First-principles data

| compound | symmetry | system | method | volume [Å³/atom] |
|---|---|---|---|---|
| Au2B2Ba | I4/mmm | - | vdW-DF-cx | 19.1 |
| Ba2Cd2Cu2S5 | C2/m | -2% [001] uniaxial strain | r2SCAN meta-GGA | 22.9 |
| AuPt5 | P4/mmm | pressure: 10 GPa | HSE06 hybrid DFT | 15.0 |
| CaGeSi | Imma | - | r2SCAN meta-GGA | 19.7 |